First-principles data

According to PBEsol + spin-orbit coupling + Landauer transport, B at the Σ11 (113)[1-10] symmetric tilt grain boundary in bcc W (interstitial, 1.0 solute atoms per nm²) (remark: the same calculation in r2SCAN missed its lab check on pure metals' clean boundaries; may not be converged) has an increase in resistance-area product over the clean boundary of -0.010 fΩ m², an AR of 1.52 fΩ m², a R̄ of 54.9 % and an areal Landauer conductance of 0.3606 ×10¹⁵ S/m². At the PBEsol + Landauer transport level, Ta occupying Si sites at the (113) twin plane in C54 TiSi$_{2}$ (coverage of 1.4 solute atoms per nm², with c the longest axis and a the shortest) (remark: the same calculation in r2SCAN missed its lab check on pure metals' clean boundaries; may not be converged) shows an increase in resistance-area product over the clean boundary of 0.060 fΩ m², an AR of 1.72 fΩ m², a R̄ of 50.8 % and an areal Landauer conductance of 0.2952 ×10¹⁵ S/m². At the PBEsol + spin-orbit coupling + Landauer transport level, P at the Σ9 (114)[1$\bar{1}$0] symmetric tilt grain boundary in fcc Ir (solute in place of Ir, solute density per area 3.19 nm⁻²) (remark: the same calculation in r2SCAN missed its lab check on pure metals' clean boundaries; a lower structure may exist; may not be converged) shows an increase in resistance-area product over the clean boundary of 0.17 fΩ m², an AR of 0.755 fΩ m², a R̄ of 59.5 % and an areal Landauer conductance of 0.7888 ×10¹⁵ S/m². At the PBEsol + Landauer transport level, F guest atoms at the symmetric (10$\bar{1}$3)[1$\bar{2}$10] tilt boundary of hcp Ru (solute in place of Ru, solute density per area 4.5 nm⁻²) (remark: the same calculation in r2SCAN missed its lab check on pure metals' clean boundaries; may not be converged) shows an increase in resistance-area product over the clean boundary of 0.338 fΩ m², an AR of 0.658 fΩ m², a R̄ of 53.5 % and an areal Landauer conductance of 0.8134 ×10¹⁵ S/m². According to LAK + Landauer transport, the Σ5 (210)[001] symmetric tilt GB in CsCl-type RuAl with Mo on Al sites (0.84 solute atoms/nm²) (remark: the same calculation in r2SCAN missed its lab check on pure metals' clean boundaries; the solute hardly binds there; the solute's site lies off the boundary plane; may not be converged) has an increase in resistance-area product over the clean boundary of 0.15 fΩ m², an AR of 2.10 fΩ m², a R̄ of 73.6 % and an areal Landauer conductance of 0.3511 ×10¹⁵ S/m². According to LAK + Landauer transport, NiAl (CsCl-type) Σ9[1$\bar{1}$0](221) STGB with Ta on Al sites (1.35 solute atoms/nm²) (remark: the same calculation in r2SCAN missed its lab check on pure metals' clean boundaries; a lower structure may exist; may not be converged) has an increase in resistance-area product over the clean boundary of 0.040 fΩ m², an AR of 1.22 fΩ m², a R̄ of 56.4 % and an areal Landauer conductance of 0.4611 ×10¹⁵ S/m². According to PBEsol + Landauer transport, Cu on the Si site at the Σ3 (112)[1$\bar{1}$0] symmetric tilt GB in CaF₂-type CoSi$_{2}$ (2.89 solute atoms/nm²) (remark: the same calculation in r2SCAN missed its lab check on pure metals' clean boundaries; may not be converged) has an increase in resistance-area product over the clean boundary of 0.020 fΩ m², an AR of 1.62 fΩ m², a R̄ of 57.0 % and an areal Landauer conductance of 0.3517 ×10¹⁵ S/m². At the LAK + Landauer transport level, oxygen at a Σ5 coincidence-site-lattice symmetric tilt boundary in fcc Al, (210) plane and [001] tilt axis (interstitial, 1.12 solute atoms/nm²) (remark: the same calculation in r2SCAN missed its lab check on pure metals' clean boundaries; may not be converged) shows an increase in resistance-area product over the clean boundary of 0.065 fΩ m², an AR of 0.515 fΩ m², a R̄ of 41.6 % and an areal Landauer conductance of 0.8080 ×10¹⁵ S/m². According to r²SCAN + Landauer transport, Ni substituting for Cu at the Σ5 (310)[001] symmetric tilt grain boundary in θ-CuAl2 (2.2 solute atoms/nm²) (remark: this method missed its lab check on pure metals' clean boundaries; may include another fault beside the boundary; may not be converged) has an increase in resistance-area product over the clean boundary of 0.023 fΩ m², an AR of 0.526 fΩ m², a R̄ of 32.7 % and an areal Landauer conductance of 0.6222 ×10¹⁵ S/m². At the LAK + Landauer transport level, Ag at the Σ9 (114)[1$\bar{1}$0] symmetric tilt grain boundary in fcc Cu (solute in place of Cu, solute density per area 0.92 nm⁻²) (remark: the same calculation in r2SCAN missed its lab check on pure metals' clean boundaries; a lower structure may exist; may not be converged) shows an increase in resistance-area product over the clean boundary of 0.004 fΩ m², an AR of 0.126 fΩ m², a R̄ of 12.5 % and an areal Landauer conductance of 0.9894 ×10¹⁵ S/m². At the LAK + Landauer transport level, the Sn-decorated Σ19 (116)/[1$\bar{1}$0] STGB in BCC Mo (solute in place of Mo, solute density per area 3.27 nm⁻²) (remark: the same calculation in r2SCAN missed its lab check on pure metals' clean boundaries; the solute changed the boundary's structure; may not be converged) shows an increase in resistance-area product over the clean boundary of 0.25 fΩ m², an AR of 1.15 fΩ m², a R̄ of 57.8 % and an areal Landauer conductance of 0.5044 ×10¹⁵ S/m². According to LAK + Landauer transport, Σ5 (310)[001] symmetric tilt grain boundary of Cu3Au-type Al$_{3}$Sc with substitutional Mo on Al sites (0.95 solute atoms/nm²) (remark: the same calculation in r2SCAN missed its lab check on pure metals' clean boundaries; may not be converged) has an increase in resistance-area product over the clean boundary of 0.11 fΩ m², an AR of 1.92 fΩ m², a R̄ of 52.6 % and an areal Landauer conductance of 0.2735 ×10¹⁵ S/m². At the LAK + Landauer transport level, P at the Σ9 (114)[1$\bar{1}$0] symmetric tilt grain boundary in fcc Rh (solute in place of Rh, solute density per area 3.26 nm⁻²) (remark: the same calculation in r2SCAN missed its lab check on pure metals' clean boundaries; the solute changed the boundary's structure; may not be converged) shows an increase in resistance-area product over the clean boundary of 0.148 fΩ m², an AR of 0.547 fΩ m², a R̄ of 56.7 % and an areal Landauer conductance of 1.036 ×10¹⁵ S/m².